Simulation summary

Within r2SCAN, TaNb2N3 (space group Amm2) (remark: doubtful) is found to have an electronic density of states near the Fermi level (within about 0.2 eV) of 0.054 states/eV per atom.
Within r2SCAN, Ga3NPAs (space group P3m1) is found to have an electronic density of states near the Fermi level (within about 0.2 eV) of 0.070 states/eV per atom.